DFT results

With DFT-LDA, we obtain for Rb₃TeF [Pm-3m] (ε_biax = +1% in the (001) plane) (remark: without LO-TO splitting) a highest Γ-point phonon frequency of 218 cm-1.

With HISS, we obtain for NbIrTiAl [F-43m] (remark: not the ground state; without LO-TO splitting) a highest Γ-point phonon frequency of 326 cm-1.

With HISS, we obtain for GdIr₃Pt₂ [Cmmm] an average volume per atom of 17.2 Å³ per atom.

Calculations on Na₂N₃Br [P4/mbm] with DFT (PBEsol) yield a wavenumber of the lowest-lying optical phonon at the Brillouin zone centre (negative if imaginary) of 14.89 cm-1, an average high-frequency dielectric constant of 2.959, an isotropically averaged refractive index n(λ → ∞) of 1.720 and a birefringence (ne − no) of -0.185.

Calculations on In₅AlN₆ [Cmmm] with DFT (r2SCAN) yield a density of 7.896 g/cm3, an avg. NN distance rNN of 2.215 Å, an a-axis length of 4.582 Å, a b-axis length of 13.74 Å, a unit-cell parameter c of 4.576 Å and an average distance from the In site to its 6 nearest neighbors of 2.307 Å.

With optB88-vdW, we obtain for Pd₃Zn [P-6m2] an E_form of -0.30 eV per atom.

Calculations on TiVGe [I4/mmm] with TPSS (remark: doubtful: it includes the strain energy of another functional's geometry) yield a ΔE (vs. P4/nmm phase) of 0.95 meV per atom.

With PET-OMat-S (machine-learned potential), we obtain for ScZr₂MgN [P4/mmm] an isotropic shear modulus μ (Hill approximation) of 74.15 GPa, a Hill-averaged Young's modulus of 182.1 GPa, an elastic constant C11 of 230.9 GPa, an elastic constant C12 of 66.37 GPa, an elastic constant C13 of 57.85 GPa and an elastic constant C33 of 185.7 GPa.

Calculations on La₂B₂O₄SeS [Cm] with DFT (r2SCAN) yield a density of 3.558 g/cm3, an avg. NN distance rNN of 1.880 Å, an a-axis length of 17.74 Å, a b-axis length of 5.798 Å, a unit-cell parameter c of 4.306 Å and a conventional-cell β of 90.05 °.

Calculations on AlGaN₂ [P4/mmm] with DFT (r2SCAN) yield a max. Γ phonon freq. (computed cell) of 675.3 cm-1 and a ΔH_mix relative to AlN (Fm-3m) and GaN (Fm-3m) of 41.25 meV per atom.

Calculations on Na₅BiF₈ [C2/m] (same cell size and shape as Ag₅BiF₈) with HSE06+BSE yield a binding energy E_bind of the lowest momentum-direct exciton of 2.445 eV, a lowest bright exciton energy of 3.696 eV and an index of refraction n at a wavelength of 589 nm accounting for electron-hole attraction of 1.552.

Calculations on LiSePS [Pm] with DFT (r2SCAN) yield a wavenumber of the lowest-lying optical phonon at the Brillouin zone centre (negative if imaginary) of 112.4 cm-1.